Computed values

## aqueous conversion of [WOF2(OH)2]⁻ (distorted trigonal bipyramidal, doublet) to [WOF2(OH)2(H2O)]⁻ (octahedral, doublet), stoichiometry completed with H₂O(l)
LC-ωPBE-D3(BJ)/SMD//B3LYP-D4 with no outer waters results
remark: not checked against measurements
standard ΔG at 25 °C: 4.6 kJ/mol

## aqueous conversion of [Sc(C10H12N2O8)(H2O)]⁻ (distorted pentagonal bipyramidal, singlet, ligand bound by 2 amine N and 4 carboxyl O) to [Sc(C10H12N2O8)(H2O)2]⁻ (dodecahedral, singlet, ligand bound by 2 amine N and 4 carboxyl O), balanced by liquid water; ligand, in any protonation state: ethylenediaminetetraacetate
PBE0-D3(BJ)/SMD//B3LYP-D4 with no outer waters results
remark: not checked against measurements
standard ΔG at 25 °C: 12.6 kJ/mol

## aqueous conversion of [Zn(C5H7O2)2(H2O)2] (octahedral, singlet, ligand bound by 4 carbonyl O) to [Zn(C5H7O2)2] (tetrahedral, singlet, ligand bound by 4 carbonyl O), balanced by liquid water; ligand, in any protonation state: acetylacetonate
ωB97M-V/SMD//B3LYP-D4 with no outer waters results
remark: not checked against measurements
standard ΔG at 25 °C: 0.5 kJ/mol

## aqueous conversion of [Ce(C2O4)2(H2O)5] (capped square antiprismatic, singlet, ligand bound by 4 carboxyl O) to [Ce(C2O4)2(H2O)4] (square antiprismatic, singlet, ligand bound by 4 carboxyl O), balanced by liquid water; ligand, in any protonation state: oxalate
PBE0-D3(BJ)/SMD//B3LYP-D4 with no outer waters results
remark: not checked against measurements
standard ΔG at 25 °C: -11.0 kJ/mol

## the aqueous conversion of [Sn(CH2N5)(OH)(H2O)2] (distorted seesaw, singlet, ligand bound by 1 ring N) to [Sn(CH3N5)(OH)2] (trigonal pyramidal, singlet, ligand bound by 1 ring N, protonated at ring N), balanced by liquid water; ligand, in any protonation state: 5-aminotetrazolate
r2SCAN-D4/SMD//B3LYP-D4 with no outer waters results
remark: not checked against measurements
standard ΔG at 25 °C: -13.5 kJ/mol

## aqueous conversion of [Hg(C6H5N3)(H2O)5]²⁺ (distorted octahedral, singlet, ligand bound by 1 ring N, protonated at ring N) to [Hg(C6H5N3)(H2O)4]²⁺ (square pyramidal, singlet, ligand bound by 1 ring N, protonated at ring N), balanced by liquid water; ligand, in any protonation state: benzotriazole
ωB97M-V/SMD//B3LYP-D4 with no outer waters results
remark: not checked against measurements
standard ΔG at 25 °C: -1.5 kJ/mol

## aqueous conversion of [Ce(C8H4O4)(H2O)8]⁺ (tricapped trigonal prismatic, doublet, ligand bound by 1 carboxyl O) to [Ce(C8H4O4)(H2O)6]⁺ (square antiprismatic, doublet, ligand bound by 2 carboxyl O), balanced by liquid water; ligand, in any protonation state: phthalate
ωB97M-V/SMD//B3LYP-D4 with 12 explicit outer waters and a learned potential's vibrations results
remark: not checked against measurements; unsure by about 10 kJ/mol
standard ΔG at 25 °C: 16.0 kJ/mol

## aqueous conversion of [AsO(C2H3O2)2(OH)2]⁻ (trigonal bipyramidal, singlet, ligand bound by 2 carboxyl O) to [AsO2(C2H3O2)2]⁻ (tetrahedral, singlet, ligand bound by 2 carboxyl O), balanced by liquid water; ligand, in any protonation state: acetate
PBE0-D3(BJ)/SMD//B3LYP-D4 with no outer waters results
remark: not checked against measurements
standard ΔG at 25 °C: 16.7 kJ/mol

## the aqueous conversion of [Hf(C3H2O4)(OH)(H2O)5]⁺ (square antiprismatic, singlet, ligand bound by 2 carboxyl O) to [Hf(C3H2O4)(OH)(H2O)3]⁺ (octahedral, singlet, ligand bound by 2 carboxyl O), balanced by liquid water; ligand, in any protonation state: malonate
r2SCAN-D4/SMD//B3LYP-D4 with no outer waters results
remark: not checked against measurements
standard ΔG at 25 °C: -9.7 kJ/mol

## the aqueous conversion of [TiO(C2H3O2)2(OH)2]²⁻ (distorted octahedral, singlet, ligand bound by 3 carboxyl O) to [TiO(C2H3O2)2(OH)2]²⁻ (square pyramidal, singlet, ligand bound by 2 carboxyl O), ligand, in any protonation state: acetate
r2SCAN-D4/SMD//B3LYP-D4 with no outer waters results
remark: not checked against measurements
standard ΔG at 25 °C: 7.5 kJ/mol

## aqueous conversion of [Zr(H3SiO4)2(OH)3(H2O)]⁻ (distorted octahedral, singlet, ligand bound by 2 O, protonated at O ×6) to [Zr(H3SiO4)2(OH)3]⁻ (trigonal bipyramidal, singlet, ligand bound by 2 O, protonated at O ×6), balanced by liquid water; ligand, in any protonation state: silicate
ωB97M-V/SMD//B3LYP-D4 with no outer waters results
remark: not checked against measurements
standard ΔG at 25 °C: 3.6 kJ/mol

## the aqueous conversion of [Nb(C6H4O2)(C6H5O2)(OH)2(H2O)] (distorted octahedral, singlet, ligand bound by 3 phenolic O, protonated at phenolic O) to [Nb(C6H4O2)2(OH)(H2O)2] (pentagonal bipyramidal, singlet, ligand bound by 4 phenolic O), balanced by liquid water; ligand, in any protonation state: catecholate
PBE0-D3(BJ)/SMD//B3LYP-D4 with no outer waters results
remark: not checked against measurements
standard ΔG at 25 °C: 12.1 kJ/mol

## aqueous conversion of [Sn(C3H3O4)(H2O)3]⁺ (distorted seesaw, singlet, ligand bound by 1 carboxyl O, protonated at carboxyl O) to [Sn(C3H3O4)(H2O)4]⁺ (square pyramidal, singlet, ligand bound by 1 carboxyl O, protonated at carboxyl O), balanced by liquid water; ligand, in any protonation state: malonate
ωB97M-V/SMD//B3LYP-D4 with no outer waters results
remark: not checked against measurements
standard ΔG at 25 °C: 4.2 kJ/mol

## aqueous conversion of [La(C6H5O2)(H2O)8]²⁺ (tricapped trigonal prismatic, singlet, ligand bound by 1 phenolic O, protonated at phenolic O) to [La(C6H5O2)(H2O)7]²⁺ (square antiprismatic, singlet, ligand bound by 1 phenolic O, protonated at phenolic O), balanced by liquid water; ligand, in any protonation state: catecholate
r2SCAN-D4/SMD//B3LYP-D4 with no outer waters results
remark: not checked against measurements
standard ΔG at 25 °C: -3.5 kJ/mol

## aqueous conversion of [Sn(C2H7NO)(OH)(H2O)]⁺ (distorted seesaw, singlet, ligand bound by 1 alcohol OH and 1 amine N, protonated at coordinated alcohol O) to [Sn(C2H6NO)(H2O)2]⁺ (seesaw, singlet, ligand bound by 1 alcohol O and 1 amine N), balanced by liquid water; ligand, in any protonation state: ethanolamine
ωB97M-V/SMD//B3LYP-D4 with no outer waters results
remark: not checked against measurements
standard ΔG at 25 °C: 4.1 kJ/mol

## aqueous conversion of [La(C3H2O4)2(H2O)7]⁻ (tricapped trigonal prismatic, singlet, ligand bound by 2 carboxyl O) to [La(C3H2O4)2(H2O)4]⁻ (dodecahedral, singlet, ligand bound by 4 carboxyl O), balanced by liquid water; ligand, in any protonation state: malonate
ωB97M-V/SMD//B3LYP-D4 with no outer waters results
remark: not checked against measurements
standard ΔG at 25 °C: -16.1 kJ/mol

## aqueous conversion of [Sb(H2PO4)2(OH)(H2O)] (seesaw, singlet, ligand bound by 2 phosphoryl O, protonated at phosphoryl O ×4) to [Sb(HPO4)(H2PO4)(H2O)2] (seesaw, singlet, ligand bound by 2 phosphoryl O, protonated at phosphoryl O ×3), balanced by liquid water; ligand, in any protonation state: phosphate
LC-ωPBE-D3(BJ)/SMD//B3LYP-D4 with no outer waters results
remark: not checked against measurements
standard ΔG at 25 °C: 9.5 kJ/mol

## aqueous conversion of [Ce(H3SiO4)2(H2O)6]⁺ (square antiprismatic, doublet, ligand bound by 2 O, protonated at O ×6) to [Ce(H3SiO4)2(H2O)5]⁺ (capped trigonal prismatic, doublet, ligand bound by 2 O, protonated at O ×6), balanced by liquid water; ligand, in any protonation state: silicate
r2SCAN-D4/SMD//B3LYP-D4 with no outer waters results
remark: not checked against measurements; Ce's f orbital was held fixed, which can move it by several kJ/mol
standard ΔG at 25 °C: -1.9 kJ/mol

## aqueous conversion of [Ba(C2H7O7P2)(H2O)6]⁺ (dodecahedral, singlet, ligand bound by 2 phosphoryl O, protonated at alcohol O and phosphoryl O ×3) to [Ba(C2H7O7P2)(H2O)7]⁺ (capped square antiprismatic, singlet, ligand bound by 1 alcohol OH and 1 phosphoryl O, protonated at coordinated alcohol O and phosphoryl O ×3), balanced by liquid water; ligand, in any protonation state: 1-hydroxyethane-1,1-diphosphonate
PBE0-D3(BJ)/SMD//B3LYP-D4 with no outer waters results
remark: not checked against measurements
standard ΔG at 25 °C: 21.3 kJ/mol

## aqueous conversion of [Zr(C9H6NO)(OH)(H2O)4]²⁺ (distorted pentagonal bipyramidal, singlet, ligand bound by 1 phenolic O and 1 ring N) to [Zr(C9H7NO)(OH)2(H2O)5]²⁺ (dodecahedral, singlet, ligand bound by 1 phenolic O, protonated at ring N), balanced by liquid water; ligand, in any protonation state: 8-hydroxyquinolinate
ωB97M-V/SMD//B3LYP-D4 with no outer waters results
remark: not checked against measurements
standard ΔG at 25 °C: 20.5 kJ/mol